Compound	Case	Method	Ground-state QTAIM charge of Hf [e]	Final-state Bader charge of Hf, including the core-hole charge [e]
OH-terminated m-HfO2(-111) (terminal OH: 2.3 nm⁻², bridging OH: 2.3 nm⁻²)	surface Hf atom (bonded to 6 O, and to S of the adsorbate; 1.8 Å below the adsorbate-free surface's top heavy atom) beside intact adsorbed EtSH, surface concentration Γ = 0.76 nm⁻²	r2SCAN on r2SCAN+rVV10 geometries	2.62	2.73